DFT results

ωB97M-V//ωB97X-D3(BJ) run on homogeneous gas-phase protolytic reaction between Si(CH3)3(NH2) and NH3 producing Si(CH3)2(NH2)2 and CH4 finished: 298 K reaction enthalpy = -67.2 kJ/mol, reaction Gibbs free energy (T = 100 °C, p = 1 bar) = -62.9 kJ/mol, reaction Gibbs free energy (T = 200 °C, p = 1 bar) = -61.9 kJ/mol, reaction Gibbs free energy (T = 300 °C, p = 1 bar) = -60.8 kJ/mol, reaction Gibbs free energy (T = 400 °C, p = 1 bar) = -59.8 kJ/mol
DD-RSH-CAM run on cubic yttrium(III) oxide (space group Ia-3), Co_i (remark: a lower state may be missing; less sure for a partly filled d or f shell; the carriers may be the host's own; a charge may not be stable; the host's gap may be too wide; this method missed its lab check) finished: (1−/3−) level relative to the valence band maximum = 6.73 eV, (1−/3−) level's depth below the conduction band minimum = 0.35 eV
r2SCAN+rVV10 run on diffusion of hydrogen in bulk iridium (remark: the same calculation in r2SCAN missed its lab check) finished: energy penalty for substitutional occupancy by H relative to its most stable state there = 0.84 eV, energy penalty for interstitial occupancy by H relative to its most stable state there = 0.00 eV
PBEsol at r2SCAN's lattice run on wurtzite zinc(II) oxide (space group P6_3mc), N_O-In_Zn, C3v-symmetric defect, net charge 0 finished: mean separation of the defect's nitrogen atom from 3 neighbouring zinc atoms = 1.925 Å
r2SCAN-D4//ωB97X-D3(BJ) run on the gas-phase addition W((CH3)3CN)2(N(CH3)2)2 + NH3 → W((CH3)3CNH)((CH3)3CN)(N(CH3)2)2(NH2) (remark: not checked against measurements) finished: 298 K reaction enthalpy = -4.4 kJ/mol
PBEsol on rescaled r2SCAN geometries run on osmium monosilicide (space group Pm-3m), freestanding 2.97-nm-thick (111)-oriented thin film, 35 atomic planes, both outermost planes Si, [10-1] transport at 300 K (remark: not checked against measurements) finished: ballistic conductance divided by width (Gb/W) = 14.8 G₀/nm, ballistic conductance normalised to cross-sectional area = 0.385 ×10¹⁵ S/m², conductance per unit cross section relative to bulk in the ballistic limit = 0.819, conductivity relative to bulk at the same constant relaxation time = 0.556
RPBE//rev-vdW-DF2 run on Co(iPr-dad)2 adsorbed on Co/Si-terminated CoSi(100) precovered with 1.9 N(CH3)2 per nm², 1.56 nm² cell, iPr-dad: 1,4-diisopropyl-1,4-diazabutadiene (remark: the same calculation in rev-vdW-DF2 missed its lab check on clean surfaces) finished: chemisorption or physisorption energy (negative if bound) = 2.31 eV, change in adsorption energy relative to the clean surface (positive = weaker binding) = 1.56 eV
transition-state theory with Eckart tunneling on ωB97M-V//ωB97X-D3(BJ) run on homogeneous gas-phase protolytic reaction between BCl3 and PH3 producing BCl2PH2 and HCl (remark: this method missed its lab check on rates) finished: log₁₀ reaction probability per collision (100 °C, high-pressure limit) = -22.8, log₁₀ reaction probability per collision (200 °C, high-pressure limit) = -18.8, log₁₀ reaction probability per collision (300 °C, high-pressure limit) = -16.1, log₁₀ reaction probability per collision (400 °C, high-pressure limit) = -14.1
optB88-vdW//rev-vdW-DF2 run on RuOF4* → RuOF3* + F* on Ru(0001) precovered with 15.7 Zn/nm², 1.02 nm² of surface per periodic cell (remark: the same calculation in rev-vdW-DF2 missed its lab check on clean surfaces' barriers; an adsorbed state may be short-lived; the barrier may be far too high, as the path may not begin at the reactant's lowest pose) finished: activation energy from the adsorbed reactant = 0.44 eV
rev-vdW-DF2 run on dissociation of adsorbed Hf(NH)Cl2 into adsorbed Hf(NH)Cl and Cl on the Hf/N-terminated HfN(100) surface (remark: this method missed its lab check) finished: activation energy from the adsorbed reactant = 0.49 eV
HSE06-D3(BJ)//r2SCAN+rVV10 run on fluorinated bixbyite In2O3(111) with 3.4 F/nm², reaction In(OH)* + F* + H2O(g) → In(OH)2* + HF(g) at a top In atom (originally bonded to 3 O and 3 F), simulation cell with a 1.78 nm² cross-section parallel to the surface (remark: not checked against measurements) finished: reaction energy of the ligand uptake step = 0.16 eV
DFT-HSE06 run on diamond cubic silicon (space group Fd-3m), Mn_i-Au_Si, charge +1, spin 3/2, about C3v symmetry, nucleus: Si with 4 Si at 2.33 to 2.36 Å, 6.01 Å from the atom with the most spin, mean of 3 alike (remark: may be spin-contaminated; sensitive to the k-mesh) finished: Voronoi atomic spin population ρ = -0.021 electrons, s-orbital spin population in the atom's PAW sphere = -0.001 electrons, integrated p spin density inside the atomic PAW sphere = -0.010 electrons
DFT-r2SCAN run on palladium silicide (space group P-62m), Y diffusing by the vacancy mechanism, on the Pd sublattice, in a pair with one Pd vacancy (remark: not checked against measurements; activation energies built on it missed their lab check) finished: in-plane migration barrier, (001) plane = 1.02 eV, upper bound on the migration barrier for three-dimensional diffusion = 2.22 eV, maximum saddle-point energy of the dopant-moving jumps, with the lowest dopant–vacancy pair as zero = 0.53 eV
PBEsol on HSE06 geometries run on HfZrO4 (space group Pc), W on Hf's site next to a vacancy of Hf, polar orthorhombic phase, Hf and Zr in alternate (001) planes, charge -1, spin 1/2, about C1 symmetry, nucleus: W with 7 O at 1.74 to 2.30 Å, part of the defect, 3.67 Å from the atom with the most spin (remark: transition-metal guests' couplings missed their lab check; this charge is never the stable one; the isotropic part lacks core polarization) finished: axial hyperfine parameter b for ¹⁸³W (with A∥ = a + 2b) = -0.06 MHz
optB88-vdW//rev-vdW-DF2 run on reaction 3 WO2Cl2(g) + 2 CH3CH2I(g) → W(s) + 2 WOCl3(g) + 4 CO(g) + 4 H2(g) + 2 HI(g) (remark: this method missed its lab check, putting depositions too far uphill) finished: electronic energy change of the reaction, ΔE = 10.41 eV, reaction free energy ΔG(T = 200 °C, pi = 1 bar for each gas) = 4.56 eV, reaction free energy ΔG(T = 300 °C, pi = 1 bar for each gas) = 3.58 eV, reaction free energy ΔG(T = 400 °C, pi = 1 bar for each gas) = 2.59 eV
DFT-PBEsol run on α-cristobalite SiO2(101) with 4.9 single silanols per nm², band of the Hf-Cl stretch of Cl bonded to Hf (one mode per cell) at the reacting site after the step Zr-O-H* + HfCl4 → Zr-O-HfCl3* + HCl (earlier: ZrCl4 binds at O-H and loses Cl as HCl, then H2O replaces the grafted group's Cl with OH, releasing HCl (three times)), 1.6 nm² cell (remark: not checked against measurements; the product may have lower forms; less sure, as it couples to atoms that were held) finished: per-cell infrared absorption intensity for light polarized normal to the surface = 0.6 km/mol